crystal; system; functional; remark; relative free energy of the product complex (PC) at 25 °C, with the sum of the isolated reactants set to zero [kJ mol⁻¹]
H3PO4-induced splitting of Ga(OH)2(H2O)-AsH2 (GaAs model cluster) at its Ga–As bond under aqueous conditions; microsolvated by 4 extra waters, 1 mol/L etchant, metal binds the entering ligand first; LC-ωPBE-D3(BJ)/SMD//B3LYP-D4; "this method missed its lab check; includes the metal's uptake of water; the metal may hold too few waters"; -22.2
the aqueous cleavage of the Si-N bond of Si(CH3)2(NH2)-NHSiH3 (a cluster model of SiCN) by H2PO4⁻; 3 further explicit waters, etchant at 1 mol/L, associative path; ωB97M-V/C-PCM//B3LYP-D4; this method missed its lab check; 1.1
HF-induced splitting of Sn(OH)3-OSn(OH)3 (SnO2 model cluster) at its Sn–O bond under aqueous conditions; 1 further explicit water, [etchant] = 1 M, path with the metal binding the incoming group first; PBE0-D3(BJ)/SMD//B3LYP-D4; "this method missed its lab check; includes the metal's uptake of water; the metal may hold too few waters; forms with a further bridge, which can be much lower, were left out"; -31.3
NH3-assisted hydrolysis of the Si–N bond in the silicon nitride cluster model Si(OH)3-NHSi(OH)3 in aqueous solution; 3 additional explicit H₂O, etchant at 1 mol L⁻¹, associative reaction path; LC-ωPBE-D3(BJ)/SMD//B3LYP-D4; this method missed its lab check; -14.0
silicon nitride wet-etch step in which aqueous HF with HCl breaks the Si-N bond of the model cluster Si(NH2)(OH)2-N(SiH3)2; 3 extra explicit H2O, [preassociated etchant] = 1 M, associative mechanism; LC-ωPBE-D3(BJ)/SMD//B3LYP-D4; this method missed its lab check; -82.3
Ge-Si bond oxidation by H2O2 + F⁻ (aqueous, SiGe cluster model GeH(SiH3)(OH)-SiH3); 3 extra explicit H2O, preassociated etchant at 1 mol/L, multistep oxidation; ωB97M-V/C-PCM//B3LYP-D4; this method missed its lab check; -429.1
N(CH3)4⁺-assisted Si–Ge cleavage by aqueous OH⁻ in the Si(OH)3-GeH3 model of SiGe; 3 extra explicit H2O, [preassociated etchant] = 1 M, associative mechanism; LC-ωPBE-D3(BJ)/SMD//B3LYP-D4; this method missed its lab check; -105.9
Ge(OH)3–OGe(OH)3 + H2O (aqueous Ge–O cleavage, GeO2 cluster model); pure water, 6 explicit water molecules added, via the associative pathway; ωB97M-V/C-PCM//B3LYP-D4; this method missed its lab check; 16.1